First-principles data

The jump of one host Al atom into a neighboring Al vacancy in Al2Y (space group Fd-3m) (2.78 Å jump with fractional vector 0, -0.25, 0.25) was studied in PBEsol + a wind-force scattering model (remark: the same calculation in r2SCAN missed its lab check; its sign is often wrong in transition metals), where its electron-wind coefficient K, the wind's effective charge times the resistivity (negative if pushed along the electron flow) (current along the jump) equals -207 μΩ cm.
a single Mo adatom on Ru(0001) with Bi in a quarter of its top layer was studied in PBEsol (remark: the adatom is metastable, as it's lower once it enters or rearranges the surface; the clean slab's structure differs between functionals; the added element's arrangement is assumed), where its energy change on exchange with a surface atom equals -2.599 eV.
the gas-phase dissociative electron attachment e⁻ + FeOF → FeF + O⁻ was studied in r2SCAN-D4//ωB97X-D3(BJ) (remark: not checked against measurements; a ground state's spin is unsure), where its thermochemical threshold energy at 0 K equals 3.41 eV.
Within CCSD(T)//PBE0-D3(BJ), the gas-phase reaction AlCl2(StBu) → AlCl2(SH) + Me2C=CH2 (remark: not checked against measurements) is found to have an activation enthalpy at 298 K (one step) of 214.5 kJ/mol.
4H-SiC (P63mc) with In on 2.08% of the Si sites (1.0×10²¹ cm⁻³) (periodic array of neutral dopants, site beside 4 C (hexagonal), at the undoped r2SCAN lattice, site symmetry 3m, no spin-orbit coupling) was studied in r2SCAN (remark: not checked against measurements; another form is close in energy, and other methods may prefer it), where its shift on doping of the lowest level into which the conduction band edge splits equals 0.015 eV, its spectral weight of the lowest level into which the conduction band edge splits equals 27 %, its shift on doping of the second-lowest level into which the conduction band edge splits equals 0.065 eV, its spectral weight of the second-lowest level into which the conduction band edge splits equals 55 %, its shift on doping of the third-lowest level into which the conduction band edge splits equals 0.246 eV and its spectral weight of the third-lowest level into which the conduction band edge splits equals 9 %.
the aqueous cleavage of the Si-O bond of SiF3-OAs(OH)2 (a cluster model of arsenic-doped oxide) by water (neat H₂O, associative path, 3 added explicit H₂O) was studied in LC-ωPBE-D3(BJ)/SMD//B3LYP-D4 (remark: this method missed its lab check), where its Gibbs energy of the reactant complex relative to the separated reactants (25 °C) equals 16.5 kJ/mol, its Gibbs energy of the first transition state relative to the separated reactants (Si-O forms, 25 °C) equals 27.9 kJ/mol, its Gibbs energy of the first intermediate relative to the separated reactants (adduct, 25 °C) equals 12.8 kJ/mol, its Gibbs energy of the second intermediate relative to the separated reactants (adduct, 25 °C) equals 3.7 kJ/mol, its Gibbs energy of the third intermediate relative to the separated reactants (adduct, 25 °C) equals 21.1 kJ/mol and its Gibbs energy of the fourth transition state relative to the separated reactants (Si-O breaks, 25 °C) equals 25.3 kJ/mol.
the aqueous cleavage of the Si-O bond of Si(OH)2-O in the ring Si(OH)2O(SiH2O)4 (a cluster model of SiO2) by water (helped by H3PO4) (with 3 extra explicit water molecules and 1 M etchant, via an associative route) was studied in B3LYP-D4/C-PCM (remark: this method missed its lab check), where its Gibbs energy rise at 25 °C (between the two points that set ωB97M-V's barrier) equals 81.1 kJ/mol.
the Co adatom on Si-terminated fluorite CoSi2(311) (ideal bulk truncation, energetically most favorable termination) was studied in PBEsol + transition-state theory with r2SCAN vibrations (remark: the same calculation in r2SCAN missed its lab check on pure metals' adatoms; its lowest form is Si vacancy plus Si adatom plus Co adatom; the vibrations may not be converged with the k-points; the vibrations' electronic state is unsure; this ideal face wouldn't be stable in equilibrium), where its log10 of the defect's own diffusion coefficient in cm²/s at 300 °C (along [0-11]) equals -15.3, its log10 of the surface mass-transport diffusivity δD in cm³/s at 100 °C (along [0-11], stoichiometric crystal) equals -39.5, its log10 of the surface mass-transport diffusivity δD in cm³/s at 300 °C (along [0-11], stoichiometric crystal) equals -29.7 and its log10 of the surface mass-transport diffusivity δD in cm³/s at 400 °C (along [0-11], stoichiometric crystal) equals -26.9.